Calculated properties

Within PBEsol, the (100) surface of CoNiInSb (P21) (19.4 Å film) is found to have a surface energy of 0.75 J/m². Within PBEsol, the (11-20) surface of SrAgCu (P-6m2) (8.9 Å film) is found to have a surface energy of 0.88 J/m². a (110)-oriented Ti2WRu surface (P4/mmm) (thickness t = 8.7 Å) was studied in MACE-MPA-0 (machine-learned potential), where its surface energy equals 2.43 J/m². Within r²SCAN+rVV10, the (10-10) surface of Sc2Ni3Si (P63/mmc) (12.8 Å film) is found to have a surface energy of 2.23 J/m². Within MACE-MPA-0 (machine-learned potential), the (001) surface of TiGe (Cmcm) (9.2 Å film) is found to have a surface energy of 1.59 J/m². Within HSE06, a (100)-oriented Fe3Pt2Ni surface (C2/m) (thickness t = 12.8 Å) (remark: doubtful: it includes the strain energy of another functional's geometry) is found to have a surface energy of 1.36 J/m². a (11-20)-oriented BaAuO2 surface (P63/mmc) (thickness t = 8.4 Å) was studied in WC (remark: doubtful: it includes the strain energy of another functional's geometry), where its surface energy equals 0.44 J/m². Within PBEsol, a (010)-oriented Pd4Ag surface (Immm) (thickness t = 7.8 Å) is found to have a surface energy of 1.76 J/m². Within PET-MAD-S 1.6 (machine-learned potential), the (110) surface of Sc2RuIr (Fm-3m) (4.5 Å film) is found to have a surface energy of 2.14 J/m². a (10-10)-oriented Hf3Co2Zn3 surface (P-62m) (thickness t = 11.6 Å) was studied in r2SCAN, where its surface energy equals 2.38 J/m². a (100)-oriented Hf3Si surface (I4/mmm) (thickness t = 8.2 Å) was studied in r2SCAN, where its surface energy equals 1.77 J/m². Within r²SCAN+SOC, the (11-20) surface of WMo2AlN4 (P3m1) (5.9 Å film) (remark: doubtful: it includes the strain energy of another functional's geometry) is found to have a surface energy of 1.36 J/m².